DFT results

compound, space group, system, functional, remark, electron effective mass [mₑ]
Sr2ZrPbO6 (strontium zirconium lead oxide), "P4mm, no. 99", -, r2SCAN+rVV10, -, 0.25
Cu4Cl3Br, P3m1, -, PBE+SOC, -, 0.21
ScBN2, "C2/m, no. 12", -, mBJ, doubtful, 0.91
AlBN2, "P3m1, no. 156", external pressure of 16 GPa, PBEsol, -, 0.48
NaYOS, Pmm2, -, PBEsol, -, 0.44
Al6PAs5, "P3m1, no. 156", -, PBEsol+D3(BJ), -, 0.32
ordered Sc0.5Al0.25Ga0.25N, "P3m1, no. 156", [1-100] axis strained uniaxially by -1.2%, PBEsol, -, 0.29
ordered Sr0.5Ba0.5TiO3, "P4/mmm, no. 123", -, PBEsol, -, 0.56